Formula & Symmetry & System & Method & Remark & Result \\
\hline
ScWN$_{3}$ & R3c, No. 161 & W$_{\mathrm{i}}$, in equilibrium with the phases into which the crystal would decompose & r2SCAN with HSE06 band edges & further charges may be stable & midgap formation energy -1.61 eV \\
Hf$_{5}$Co$_{2}$Ir & I4/mcm, No. 140 & 193Ir Mössbauer spectrum & DFT (r2SCAN) & - & quadrupole splitting (QS) at the Ir site -0.32 mm/s; V$_{zz}$(Ir) -2.07 ×10²¹ V/m²; asymmetry parameter η of the Ir EFG tensor 0.00 \\